Simulation summary

Cd₄Zn₂La₃ (No. 12)
functional: GGA-PBEsol
volumetric mass density: 7.617 g/cm^3
average nearest-neighbor distance: 2.957 Å
cell parameter a: 10.98 Å
lattice parameter b: 4.915 Å
lattice parameter c: 9.177 Å
interaxial angle β in the conventional cell: 118.7 °

Be₃Hg₂Se₃Te₂ (No. 8), ε_[010] = -2%, uniaxial
functional: HSE06
cell parameter a: 13.42 Å
lattice parameter b: 3.916 Å
lattice parameter c: 10.01 Å
volumetric mass density: 6.574 g/cm^3
average nearest-neighbor distance: 2.365 Å
shortest Be–X distance (X in the first shell): 2.212 Å

Zr₄N₃ (No. 160), +0.8% isotropic strain within the (0001) plane
functional: GGA-PBEsol
mean atomic volume: 14 Å³/atom

CuPS₃ (No. 136)
functional: HSE06
mean atomic volume: 22 Å³/atom

GaZr₃C (No. 221)
functional: GGA-PBEsol
Poisson's ratio (Voigt–Reuss–Hill average): 0.263
speed of sound (longitudinal, polycrystalline): 6.203 km/s
transverse elastic wave velocity in the polycrystal: 3.518 km/s
θ_D from elastic constants: 446.2 K

BaGeSi (No. 198)
functional: optB88-vdW
remark: doubtful: the gap is so narrow that the bands may be crossed or inverted
calculated E_g^dir: 0.142 eV

NaBaZnSb (F-43m)
functional: HSE06
compression modulus: 25 GPa

ZnPt₃V₂ (No. 123), -0.8% isotropic strain within the (110) plane
functional: WC
near-Fermi-level density of states (DOS, window half-width ≈ 0.2 eV): 0.612 states/eV per atom

Ca₃SeO₆ (No. 148)
functional: HSE06
mean atomic volume: 12 Å³/atom

HgPb2SnS4 (Cmmm)
functional: GGA-PBEsol
near-Fermi-level density of states (DOS, window half-width ≈ 0.2 eV): 0.192 states/eV per atom

Al₃Pd₂Y (No. 191)
functional: optB88-vdW+SOC
near-Fermi-level density of states (DOS, window half-width ≈ 0.2 eV): 0.424 states/eV per atom

TiNbRh6Pb4 (Cmmm)
functional: vdW-DF3-opt2
remark: doubtful: it includes the strain energy of another functional's geometry
formation energy from the elements: -0.1 eV/atom